Calculated properties

TaSnS$_{4}$ [P2/m] was studied in DFT-LDA, where its formation energy from the elements equals -0.81 eV per atom.

Within DFT (PBEsol), Ba2Sr2HfZr3O12 [P4mm] is found to have a formation energy from the elements of -3.41 eV per atom.